Computed values

At the r²SCAN+rVV10 level, the ligand transfer F* + SiBr4 → Br* + SiFBr3, which hands Br to a top Zr atom (originally bonded to 6 F) on β-ZrF4(100) (1.54 nm² cell) shows a zero-point energy contribution to the activation energy from the adsorbed state of 0.00 eV, a ΔZPE of the transition state relative to the separated reactants of 0.02 eV and a zero-point energy change upon adsorption prior to reaction of 0.02 eV. At the r²SCAN+rVV10 level, the etch step (*N)2(*NH)Si(OH) + H2O(g) → (*N)2Si(OH)2···*NH2 (H2O adding across the Si-N back bond (to *NH)) on NH₂/NH-terminated a-Si₃N₄ (4.3 NH₂ nm⁻², 4.3 NH nm⁻²) (at the reacting Si, whose initial neighbours O, N, N and N sit at 1.64, 1.71, 1.79 and 1.86 Å, lateral cell area 1.16 nm²) (remark: one patch of a glass that a learned potential made; one site of one small amorphous model; other bonds change too; the surface is metastable, as it has a lower form) shows a zero-point contribution to the activation barrier measured from the adsorbed reactant of -0.11 eV and a ΔZPE (separated reactants → TS) of 0.00 eV. According to r²SCAN+rVV10, the reaction O-GaMe2* + Me2NNH2 → O-GaMe(NHNMe2)* + CH4 (co-reactant's ligand exchange; following O-H* + GaMe3 → O-GaMe2* + CH4; the grafted Ga is bonded to one O and one OH of the surface) on α-cristobalite SiO₂(101) slab with 4.9 single Si–OH groups per square nanometer of surface (calculated in a cell of 1.63 square nanometers) has a zero-point vibrational energy (ZPVE) correction to the barrier from the adsorbed state of -0.13 eV, a ΔZPE (separated reactants → transition state) of -0.09 eV and a reaction zero-point energy change ΔZPE (infinitely separated reactants to infinitely separated products) of -0.07 eV. At the r²SCAN+rVV10 level, the etch step (*Ge)2(*GeH)Si(OH) + H2O(g) + H2O(g) → (*Ge)(*GeH)Si(OH)2 + *GeH + H2O(g) (H2O breaking the Si-Ge back bond, with a second H2O as the proton's relay) on (OH + H)/Si₀.₅Ge₀.₅(100) (one Si–OH and one Ge–H per dimer, alternate sides of the row) (1.22 nm² slab cell, reaction at the Si with starting bonds of 1.66 Å to O and 2.39, 2.39 and 2.46 Å to Ge, of which the 2.39 Å one is cleaved) (remark: one random arrangement of the alloy) shows a zero-point contribution to the activation barrier measured from the adsorbed reactant of -0.13 eV, a ΔZPE (separated reactants → TS) of 0.07 eV, a ΔZPE for co-adsorption of both molecules prior to reaction of 0.20 eV and a ZPVE term in ΔEr (sep. reactants → sep. products) of 0.01 eV. At the r²SCAN+rVV10 level, the etch step *Hf + *OH + HF(g) → *Hf-F + H2O(g) (HF turning OH into H2O) on aminated monoclinic HfO2(001), with 3.8 bridging NH2 and 3.8 bridging OH per nm² (1.06 nm² cell) (remark: the path doesn't form the gaseous product; the surface is metastable, as it has a lower form) shows a zero-point energy contribution to the activation energy from the adsorbed state of -0.07 eV and a ΔZPE of the transition state relative to the separated reactants of 0.02 eV. According to r²SCAN+rVV10, the reaction N-TiI3* + NH3 → N-TiI2(NH2)* + HI (co-reactant's ligand exchange; following N-H* + TiI4 → N-TiI3* + HI; the grafted Ti is bonded to one N and two NH of the surface) on TiN(111) capped by a complete NH layer occupying the next N layer's sites (cell cross-section 0.93 nm² parallel to the surface) (remark: the reference surface isn't in its lowest form) has a ZPE contribution to the surface reaction barrier Ea, referenced to the adsorbed reactant of -0.19 eV, a ZPE(TS) − ZPE(separated reactants) of -0.11 eV, a ZPE shift of the initial-state adsorption energy (before reaction) of 0.08 eV and a change in the reaction energy on including ZPE, for separated reactants going to separated products of -0.10 eV. At the r²SCAN+rVV10 level, the etch step (*Ge)GeH3 + HCl(g) → *GeH + GeH3Cl(g) (HCl breaking the last Ge-Ge back bond) on Ge(111), with one H on each top Ge atom (1.25 nm² cell) shows a zero-point contribution to the activation barrier measured from the adsorbed reactant of 0.00 eV, a ΔZPE (separated reactants → TS) of 0.01 eV, a zero-point energy term in the adsorption energy of the pre-reaction complex of 0 eV and a ZPVE term in ΔEr (sep. reactants → sep. products) of 0.05 eV. According to r²SCAN+rVV10, the reaction OH* + H* → O* + H2(g) (elimination from an adsorbed fragment; the group's H leaves with the other site's H, and its O atom bonds to that site) at two neighbouring top atoms (Al-OH and Al-H) on otherwise hydrogen-covered AlN(0001) surface (0.75 ML H coverage, 1.00 nm² surface cell) (remark: the surface rearranged as it relaxed) has a zero-point contribution to the forward activation energy, from the start of the path of -0.08 eV. According to r²SCAN+rVV10, the reaction SnH3* + H* → SnH2* + H2(g) (elimination from an adsorbed fragment; the group's H leaves with the other site's H) at the two atoms of one dimer (Si-SnH3 and Si-H) on otherwise H-terminated Si(001)-(2×1) (calculated in a cell of 2.36 square nanometers) has a ZPE correction to the forward activation energy of -0.10 eV. At the r²SCAN+rVV10 level, the reaction Ti(NMe2)4 → Ti(NMe2)3* + NMe2* (dissociative adsorption) on bare Pd(111) (1.05 nm² cell) (remark: crowded by its periodic images; r2SCAN+rVV10's magnetism here may be an artefact; the saddle may be that of another motion) shows a ZPE contribution to the surface reaction barrier Ea, referenced to the adsorbed reactant of -0.09 eV and a ZPE(TS) − ZPE(separated reactants) of -0.09 eV. According to r²SCAN+rVV10, the ligand transfer O* + CF4 → O-CF3* + F*, which hands F to a top Ti atom (originally bonded to 5 O) on unmodified anatase TiO₂(101) (simulation cell with a 1.55 nm² cross-section parallel to the surface) has a zero-point energy contribution to the activation energy from the adsorbed state of -0.05 eV, a ΔZPE of the transition state relative to the separated reactants of -0.03 eV, a zero-point energy change upon adsorption prior to reaction of 0.02 eV and a ZPE correction to the reaction energy (separated reactants → product) of 0.02 eV. At the r²SCAN+rVV10 level, the reaction O-H* + O-Ta(OH)4* → (O)2Ta(OH)3* + H2O (condensation; following O-H* + TaCl5 → O-TaCl4* + HCl and then O-TaCl4* + H2O → O-TaCl3(OH)* + HCl and then O-TaCl3(OH)* + H2O → O-TaCl2(OH)2* + HCl and then O-TaCl2(OH)2* + H2O → O-TaCl(OH)3* + HCl and then O-TaCl(OH)3* + H2O → O-Ta(OH)4* + HCl; the grafted Ta is bonded to one O and two OH of the surface) on α-Al₂O₃(0001) bearing 15.3 bridging OH per nm² (hydroxylated) (calculated in a cell of 1.37 square nanometers) shows a ZPE correction to the forward activation energy of -0.10 eV and a zero-point energy correction to ΔE, products separated of -0.13 eV. According to r²SCAN+rVV10, the reaction Cl* + H* → HCl(g) (recombinative desorption) at two bonded surface atoms (Ga-Cl and As-H) on otherwise clean GaAs(111)A-2×2 (1.66 nm² cell) has a zero-point energy difference between transition state and initial state of -0.09 eV and a zero-point vibrational energy (ZPVE) correction to the reaction energy for forming the separated products of -0.05 eV. At the r²SCAN+rVV10 level, the reaction N2H4(g) → NH2* + NH2* (dissociative adsorption; NH2 goes to the Ga atom and NH2 to the N atom) at two top atoms that face each other across a trough (bare Ga and bare N) on clean GaN(10-10) (1.32 nm² cell) shows a ZPE contribution to the surface reaction barrier Ea, referenced to the adsorbed reactant of -0.15 eV, a ZPE(TS) − ZPE(separated reactants) of -0.07 eV, a ZPE shift of the initial-state adsorption energy (before reaction) of 0.08 eV and a ZPE correction to the reaction energy, separated reactants → product of 0.03 eV.